Simulation summary

* cobalt (Co) (space group Fm3̄m), atomic Cl_ads on the (111) face, unreconstructed, with the B step (close-packed, with a triangular microfacet), on the vicinal (332) surface with terraces 11.3 Å wide, one Cl per 7.3 Å of step, with Cl at the step, bonded to 2 Co of the step's edge: RPBE on rescaled PBEsol geometries (remark: not checked against measurements) energy relative to the most stable terrace site -0.37 eV